DFT results

formula  system  theory  remark  slope of defect formation energy vs. (001) biaxial tensile strain, charge state +1, Fermi level at VBM [meV/%]  minimum ∂E$_{form}$/∂ε over orientations, uniaxial tension along [100] with lateral relaxation, charge state +1, Fermi level at E$_{v}$ [meV/%]  max. dE_f/dε over orientations (uniaxial stress ∥ [100], tensile ε > 0, q = +1, E$_{F}$ = E$_{VBM}$) [meV/%]
hexagonal GeO$_{2}$  ($\mathrm{F_{O}}$–$\mathrm{Y_{Ge}}$) defect complex, in its lowest form at each charge  HSE06 hybrid DFT  the supercell may bias an open shell's anisotropy; not checked against measurements  -60  -61  27